| Crystal | Symmetry | Case | Method | Remark | Result |
|---|---|---|---|---|---|
| O vacancy near the interface of SiO2 deposited on the polar faces of Al0.25Ga0.75N | - | 5.9 Å into the amorphous SiO2 from interface 1, the metal face, (0001), of Al0.25Ga0.75N against SiO2, total charge 0, reaction: among the atoms of Si-Si + H2, a step that breaks H-H and forms Si-H and Si-H | HISS | one path at one site in one model; a more direct path may be much lower; may include a change elsewhere in the stack; not checked against measurements | energy of the transition state relative to the neutral site alone and H2 in the gas 1.80 eV |
| lithium and gallium co-doped ZnO, hexagonal BN-like polymorph with planarity enforced, 25% and 25% of cation sites respectively | - | unstressed, disorder represented by a single Zn24Li12Ga12O48 quasirandom cell | HSE06 on r2SCAN+rVV10 geometries | this method missed its lab check | calculated band gap (counting any defect levels) 2.0 eV |
| bare tetragonal SrTiO3(001), SrO-ended | - | ordered monolayer of the carboxylic acid C5H10O2 (R-COOH → RCOO* + H*, R = butyl, H* on a surface anion), areal density 3.3 nm⁻², 1-molecule supercell | r2SCAN+rVV10 on rev-vdW-DF2 geometries | this kind of calculation missed its lab check; such changes were mostly too negative | change in work function on coating (the step in the vacuum level, with no band bending) 1.66 eV |
| additional Sn atom in phosphosilicate glass (PSG) containing one P atom for every eight Si atoms | - | charge +3 e, most stable site in each amorphous cell, cell-averaged | DFT (r2SCAN) | the glass is a bond-switching model; charge or spin leaves the guest in some cells | Bader charge of Sn 1.89 e; net spin moment 1 μB |
| cyclo[C(CH2CH3)(SiCl)CHCHCHCH]* → EtCp* + SiCl* on Co/Si-terminated CoSi2(110) | - | - | rev-vdW-DF2 | not checked against measurements | reaction energy (each species adsorbed separately) -0.36 eV |
| bond-breaking step that turns adsorbed IrH(PF3)4 into adsorbed Ir(PF3)4 plus hydrogen adatom on Al/Ir-terminated IrAl(110) | - | - | harmonic transition-state theory on RPBE//rev-vdW-DF2 | the barrier may be far too high, as the top wasn't joined to the reactant; no saddle, as the path falls straight to the products; further bonds break past the saddle; the reactant is unbound in this method, so this means little | log10 of the forward rate constant in s⁻¹ (200 °C) 1.4; log10 of the forward rate constant in s⁻¹ (300 °C) 3.4; log10 of the forward rate constant in s⁻¹ (400 °C) 4.8 |
| homogeneous gas-phase protolytic reaction between Pt(CH3)I(CO)2 and HI producing PtI2(CO)2 and CH4 | - | - | r2SCAN-D4//ωB97X-D3(BJ) | the same calculation in ωB97M-V missed its lab check on transition metals' reaction enthalpies | reaction enthalpy at 298 K -114.2 kJ/mol |
| β-silicon nitride | P6_3/m, #176 | pair made of Al incorporated on the Si sublattice and a vacant N site, 3-fold Si-coordinated N site, mean distance 1.74 Å, total magnetic moment 1 μB for q = -1 and 0 μB for q = -2 | hybrid DFT (HSE06) | the pair isn't bound at some charges; such energies were too low in their lab check | vertical emission energy if radiative (electron capture at charge -1) 0.98 eV; vertical photoionization energy (electron release from charge -2) 2.76 eV; vertical emission energy if radiative (hole capture at charge -2) 3.01 eV; vertical photoionization energy (hole release from charge -1) 4.79 eV |
| α-quartz SiO2(10-10) surface with 7.6 vicinal Si-OH groups per nm² | - | etch step (*O)2SiF2 + HF(g) + H2O(g) → (*O)SiF3 + *OH + H2O(g) (HF breaking the Si-O back bond, with H2O as the proton's relay; once the site has reacted with 1 HF), cell area 1.31 nm² | RPBE//r2SCAN+rVV10 | not checked against measurements | co-adsorption energy of both molecules before reaction (negative if bound) -0.81 eV; reaction energy (from the separated reactants to the separated products) -0.11 eV; reaction energy (from the separated reactants to the separated products, at the best site found) -0.34 eV; reaction energy (from the separated reactants to the adsorbed products, before desorption) 0.39 eV |
| a-GaZnO (Ga:Zn = 5:1) | - | Ga atom (bonded to 4 O; to 5 O without the defect; 3.67 Å from the defect) at an O vacancy (charge +2; the missing O was bonded to 3 Ga and 1 Zn; nearest metals Zn at 2.3 Å, Ga at 2.4 Å, Ga at 2.5 Å, Ga at 2.6 Å and Ga at 3.2 Å) | DFT (r2SCAN) | not checked against measurements; a learned potential made the glass; includes a lasting rearrangement of the glass; without the cell's charged background, about 0.2 eV higher per unit of positive charge; with the core hole its sign may differ | initial-state Ga 1s binding-energy shift (relative to its element's mean in the defect-free film) 0.17 eV; initial-state Ga 1s binding-energy shift (relative to the same atom without the defect) -0.10 eV |
| regular Si-O bond near the interface of Si4O5N2 on Si(001) | - | 1.4 Å into the amorphous Si4O5N2 from interface 1, total charge 0, reaction: among the atoms of Si-O + H2, a step that breaks H-H and forms Si-H and O-H | HISS | one path at one site in one model; a more direct path may be much lower; not checked against measurements | forward barrier 2.88 eV |
| oxygen vacancy near the GeO2/Ge(001) interface | - | 2.1 Å into the amorphous GeO2 from interface 1, total charge 0, reaction: Ge-Ge + HF → Ge-F + H-Ge | r2SCAN + harmonic transition-state theory | one path at one site in one model; the reactants have a lower arrangement; only H's modes are counted; no tunnelling; not checked against measurements | kinetic isotope effect on the forward rate, hydrogen over deuterium (at 125 °C) 3.8; kinetic isotope effect on the forward rate, hydrogen over deuterium (at 400 °C) 2.3 |